| crystal | symmetry | case | method | remark | formation energy E_f [eV] |
|---|---|---|---|---|---|
| W2Se3Te | P-6m2 | neutral Se interstitial, 48-atom cell, from the pure elements | vdW-DF2 | doubtful: it includes the strain energy of another functional's geometry | 2.95 |
| Pb2SnSe2Te | P3m1 | neutral Sn-on-Pb antisite (next to 3 Se and 3 Te), 24-atom cell, from the pure elements | LAK | doubtful: it includes the strain energy of another functional's geometry | 0.54 |